DFT results

* hcp elemental manganese, HCP input structure, pressure 10 GPa: HSE06 (remark: doubtful: it includes the strain energy of another functional's geometry) enthalpy relative to the P63/mmc phase 53.91 meV/atom